Simulation summary

| compound | case | theory | remark | log10 θ$_{eq}$ of the intact molecule at 250 °C, neglecting reactions |
|---|---|---|---|---|
| OH/NH-covered β-Si$_{3}$N$_{4}$(0001), with 6.0 OH nm⁻² and 6.0 NH nm⁻² | H2O adsorbed on a full inhibitor layer of bis(dimethylamino)dimethylsilane (bound by SiMe2(NMe2)2 + H* → SiC4H12N* + C2H7N; 2.0 per nm²), A = 1.50 nm², P = 10 Pa | transition-state theory on rev-vdW-DF2//r²SCAN+rVV10 | r2SCAN+rVV10 missed its lab check on layers' densities and losses; the slab has a lower form | -9.6 |